* Pt9Ge5As in P21/m, middle pair: r2SCAN closest separation of the As atom pair 4.172 Å
* Be13AsTe12 in P1, #1, two solute atoms near each other: r2SCAN+D3(BJ) closest separation of the As atom pair 3.789 Å